Computed values

* intermediate of the gas-phase reaction Hf(N(CH3)2)3Cp + Si(NH2)4 → Hf(N(CH3)2)2(NH2)Cp + Si(NH2)3(N(CH3)2), singlet, with both the old and the new bonds; second reactant: a molecular model of an amino group; surface modeled: silicon nitride: ωB97X-D3(BJ) d(Hf–N) for the bond broken by the reaction 2.40 angstrom, Mayer bond order of the Hf–N bond broken in the reaction 0.43, d(Si–N) for the bond broken by the reaction 1.81 angstrom, Mayer bond order of the Si–N bond broken in the reaction 0.96, Hf–N distance (bond formed in the reaction) 2.41 angstrom, Hf–N Mayer BO (bond made in the reaction) 0.46